DFT results

Al₅InP₆ [C222] (biaxial ε_∥ = -1.5%, (001) plane) was studied in DFT-PBEsol, where its hole conductivity effective mass (directional harmonic mean) equals 0.341 m₀, its total energy per atom referenced to zero strain equals 3.673 meV/atom and its ⟨σ_∥⟩ (tension positive) equals -1.863 GPa.
Within r2SCAN+D4, C₃H₃N₇S₃ [P1̄] (remark: doubtful) is found to have a hole conductivity effective mass (directional harmonic mean) of 4.669 m₀.
TiO₃ [Cmcm] was studied in GFN1-xTB (tight binding), where its hole conductivity effective mass (directional harmonic mean) equals 1.576 m₀.
Within DFT-PBEsol, coesite (SiO₂) (ε_biax = +2% in the (100) plane, all other strains zero) is found to have a hole conductivity effective mass (directional harmonic mean) of 3.186 m₀, a median photon energy hν for optical transitions of 12.71 eV, a total energy per atom referenced to zero strain of 5.672 meV/atom and a ⟨σ_∥⟩ (tension positive) of 4.394 GPa.
Within DFT-r2SCAN, Cu₄I₃Cl [P4̄3m] is found to have a hole conductivity effective mass (directional harmonic mean) of 0.572 m₀.
C₄H₄N₆S₂ [C2/c] (at 2 gigapascals) was studied in HSE06+D3(BJ) (remark: doubtful), where its hole conductivity effective mass (directional harmonic mean) equals 6.217 m₀.
La2Si2O7 [C2/m] was studied in DFT (LDA) (remark: doubtful), where its hole conductivity effective mass (directional harmonic mean) equals 1.263 m₀.
MgCd2Zn2O5 [C222] was studied in DFT-PBEsol (remark: doubtful), where its hole conductivity effective mass (directional harmonic mean) equals 1.669 m₀.